Formula, Space group, System, Functional, Remark, Result
AlNi, No. 221, "vacancy-assisted Zn migration, substitutional on the Ni site, paired with V_Ni", r²SCAN, -, μ(Zn) at the transition state 0.0 μB; defect relaxation volume in the saddle-point configuration 8.0 Å^3; closest Zn-Al contact in the saddle-point configuration 2.53 Å; closest Zn-Ni contact in the saddle-point configuration 2.81 Å
zinc interstitial in amorphous Ti₃₇Al₂₇C₃₆, -, "initially placed in the largest voids and relaxed, averaged over sites", r²SCAN, a learned potential made the glass, "μ(Zn) at the saddle point, lowest-barrier hop 0.0 μB; nearest-neighbour distance of Zn at the saddle point of the lowest-barrier hop 2.28 Å"